Simulation summary

Ru_i in monoclinic hafnium dioxide in P2_1/c, no. 14 (charge +3, spin 1/2, about Ci symmetry, nucleus: Hf with 7 O at 2.03 to 2.22 Å, 3.0 Å from the atom with the most spin, mean of 2 alike) was studied in DD-PBE0 on HSE06 geometries (remark: hardly checked against measurements for such a metal; the isotropic part lacks core polarization), where its ¹⁷⁷Hf isotropic hyperfine parameter a_iso equals 7.55 MHz and its dipolar ¹⁷⁷Hf hyperfine coupling constant T (A∥ = a_iso + 2T) equals 0.40 MHz.